[r²SCAN] Ce7Y2Pt2Pa2O24 (space group Cm, no. 8): density = 8.13 g/cc, energy relative to competing phases = 25 meV per atom, cohesive energy (E_coh) = 6.91 eV atom⁻¹